Experimentally, Si0.8Ge0.2 (alloy, amorphous) has an optical gap of 1.62 eV (film, hydrogenated (a-Si1-xGex:H), glow discharge). When a neutral Si self-interstitial in GeSi4 (Cm, monoclinic) (supercell of 30 atoms) is calculated with GGA-PBEsol, the calculated maximum gap around the Fermi energy is 0.310 eV and the calculated gap between the highest occupied and lowest unoccupied levels is 0.000 eV.
We ran GGA-PBE on a Bi dopant on a Se site (site 4 of 4) in CdMn3Se4 (P3m1, trigonal) (25% Bi-doped, under +2.4% (0001) epitaxial strain) and found that its net spin magnetization integrated over the cell is 14 μ_B and its maximum spin magnetic moment on a single atom is 4.368 μ_B.
When a neutral Tl monovacancy in NaCl-type thallium bromide (supercell of 32 atoms) is calculated with GGA-PBE, the average nearest-neighbor outward relaxation at the defect site is 0.082 angstrom and the maximum atomic displacement in the host lattice is 0.086 angstrom.
When a N dopant on an O site (next to 2 Nb) in Pb2FeNbO6 (Pmm2, orthorhombic) (doped with 16.7% nitrogen) is calculated with r2SCAN meta-GGA (remark: not the ground state; doubtful: the moment doesn't fit the electron count, so bands are partly filled on this k-mesh), the calculated gap between the highest occupied and lowest unoccupied levels is 0.000 eV.
When the (010) surface of Ge5S2Te3 (Cm) (6.0 Å film) is calculated with HSE06@PBE, the conduction band minimum below the vacuum level is 4.02 eV.
When a free-standing 2D crystal of HfRe2S3Se3 is calculated with SCAN (remark: doubtful), the E_vac − E_VBM is 5.31 eV.
In experiments on bulk OsSi (cubic FeSi type, P213), the band gap is 0.34 eV (300 K). We ran PW91 on the FeSi-type osmium monosilicide (0 0 1) surface (P213, cubic) (t_film = 9.6 Å) and found that its calculated bandgap energy is 0.00 eV.
We ran GGA-PBE on the RuFe2Ni (1 1 0) surface (P4/mmm, tetragonal) (t_film = 4.2 Å) and found that its net spin moment is 1.97 μB per atom.
When the hexagonal gadolinium chloride (0001) surface (t_film = 6.1 Å) is calculated with MACE-MPA-0 (machine-learned potential), the surface energy σ is 0.44 J/m².
When the In4AlSb5 (0 1 0) surface (Cm, monoclinic) (t_film = 4.6 Å) is calculated with GGA-PBEsol, the E_vac − E_VBM is 4.88 eV.
We ran PBE+D3(BJ) on Ga2TeSe (P63mc) and found that its electron band mass is 0.08 m₀.
We ran GGA-PBE on Mn on a lattice site in bcc tantalum (1 out of 32) and found that its a is 3.303 angstrom, its average distance from the impurity site to the 8 nearest atoms is 2.765 angstrom and its relative change in volume per atom is -1.258 %.
We ran GGA-PBE on the VWCN (11-20) surface (R3m, rhombohedral) (t_film = 6.0 Å) and found that its DOS within ~0.2 eV of EF is 0.505 states/eV per atom.
When Na2NiAlF7 weberite is calculated with GGA-PBEsol, the calculated maximum gap around the Fermi energy is 1.436 eV and the calculated gap between the highest occupied and lowest unoccupied levels is 1.436 eV.
We ran DFT-LDA on the (001) surface of Ta2NbSi6 (C222) (19.7 Å film) and found that its DOS within ~0.2 eV of EF is 0.569 states/eV per atom.
We ran GGA-PBE on the RhPd2 (1 0 0) surface (C2/m, monoclinic) (t_film = 13.5 Å) and found that its WF is 5.24 eV.
We ran r2SCAN meta-GGA on TaRu3 (Pm-3m, cubic) and found that its cell volume per atom is 14.6 Å³/atom.
When the (110) surface of W (Im-3m) is measured, the work function is 5.3 eV (single crystal, (110) face, Richardson work function, from slope of Richardson plot, thermionic emission). When the tungsten (1 1 0) surface (t_film = 6.7 Å) is calculated with GGA-PBE, the WF is 4.84 eV.
We ran r2SCAN meta-GGA on a neutral S monovacancy (next to 4 Cd) in Cd3Zn2S3Se2 (Cm, monoclinic) (supercell of 30 atoms) and found that its average nearest-neighbor outward relaxation at the defect site is -0.415 angstrom and its maximum atomic displacement in the host lattice is 0.587 angstrom.
We ran PBE+D3(BJ) on an I dopant on a Te site (6-fold site) in InSbSeTe2 (R3m, rhombohedral) (1 out of 14) and found that its substitution energy is -0.55 eV.
When K2RbTi3P3Br6 (P-62m) is calculated with SevenNet-l3i5 (machine-learned potential), the GH is 10.18 GPa, the isotropic Young's modulus in the Voigt–Reuss–Hill (VRH) scheme is 27.93 GPa, the highest Γ-point phonon frequency of the simulation cell is 309.2 cm^-1, the ΔH_mix relative to RbTiPBr2 (P-6m2) and KTiPBr2 (P-6m2) is 0.906 meV atom⁻¹ and the isotropic Poisson ratio (VRH) is 0.372.
When a neutral Hf monovacancy in HfWN2 (P-6m2, hexagonal) (supercell of 36 atoms) is calculated with GGA-PBE, the average nearest-neighbor outward relaxation at the defect site is 0.055 angstrom and the maximum atomic displacement in the host lattice is 0.076 angstrom.
Experimentally, Ta2O5 (phase not stated) has an electron affinity of 3.2 eV. We ran optB86b-vdW on the B-tantalum pentoxide (0 0 1) surface (t_film = 5.4 Å) and found that its conduction band minimum below the vacuum level is 4.94 eV.
When the (11-20) surface of InGaSb2 (P3m1) (9.1 Å film) is calculated with GGA-PBE, the avg. NN distance rNN is 2.724 angstrom, the z_max − z_min of the slab's atomic positions is 7.624 angstrom and the smallest interatomic separation is 2.656 angstrom.